Simulation summary

When an ordered monolayer of the phosphonic acid C18H39O3P (R-PO(OH)2 → RPO3H* + H*, R = octadecyl, H* on a surface anion) on bare rutile TiO2(110) (3.49 molecules per nm², 2 per cell) is calculated with rev-vdW-DF2 (remark: this kind of calculation missed its lab check; sensitive to the slab's thickness; such tilts were far too large; protons moved, so the layer isn't quite the equation's product), the mean tilt of the tails from the surface normal is 52 degrees.
When an ordered monolayer of the phosphonic acid C6H2F5O3P (R-PO(OH)2 → RPO3H* + ½ H2, R = pentafluorophenyl) on clean Au(111) (grafting density 3.43 molecules/nm², 2 per simulation cell) is calculated with rev-vdW-DF2 (remark: this kind of calculation missed its lab check; such tilts were far too large; without the herringbone reconstruction), the mean tilt of the tails from the surface normal is 14.5 degrees.
When an ordered monolayer of the amine C6H7N (R-NH2 → RNH2*, R = phenyl) on bare Mo2N(001) in its β phase (grafting density 3.69 molecules/nm², 2 per simulation cell) is calculated with rev-vdW-DF2 (remark: this kind of calculation missed its lab check; r2SCAN+rVV10's magnetism here may be an artefact; such tilts were far too large; a ring has leant over, and binds through its carbons), the mean tilt of the tails from the surface normal is 54.5 degrees.
We ran rev-vdW-DF2 on an ordered monolayer of the amine C10H6F17N (R-NH2 → RNH2*, R = 1H,1H,2H,2H-perfluorodecyl) on unfunctionalized NiAl(110) (grafting density 2.47 molecules/nm², 2 per simulation cell) (remark: this kind of calculation missed its lab check; such tilts were far too large) and found that its mean tilt of the tails from the surface normal is 51.5 degrees.
We ran rev-vdW-DF2 on an ordered monolayer of the phosphonic acid C8H19O3P (R-PO(OH)2 → RPO3H* + ½ H2, R = octyl) on clean Rh(111) (grafting density 4.6 molecules/nm², 2 per simulation cell) (remark: this kind of calculation missed its lab check; such tilts were far too large) and found that its mean tilt of the tails from the surface normal is 35 degrees.
We ran rev-vdW-DF2 on an ordered monolayer of the amine C8H19N (R-NH2 → RNH2*, R = octyl) on clean Ta(110) (grafting density 3.72 molecules/nm², 2 per simulation cell) (remark: this kind of calculation missed its lab check; such tilts were far too large) and found that its mean tilt of the tails from the surface normal is 50.5 degrees.
When an ordered monolayer of the phosphonic acid C6H7O3P (R-PO(OH)2 → RPO3H* + H*, R = phenyl, H* on a surface anion) on pristine (10-10) surface of wurtzite ZnO (grafting density 3.98 molecules/nm², 2 per simulation cell) is calculated with rev-vdW-DF2 (remark: this kind of calculation missed its lab check; such tilts were far too large; protons moved, so the layer isn't quite the equation's product), the mean tilt of the tails from the surface normal is 20 degrees.
We ran rev-vdW-DF2 on an ordered monolayer of the carboxylic acid C12H25NO2 (R-COOH → RCOO* + H*, R = 11-aminoundecyl, H* on a surface anion) on bare monoclinic WO3(001) substrate (grafting density 3.69 molecules/nm², 2 per simulation cell) (remark: this kind of calculation missed its lab check; such tilts were far too large; protons moved, so the layer isn't quite the equation's product) and found that its mean tilt of the tails from the surface normal is 48.5 degrees.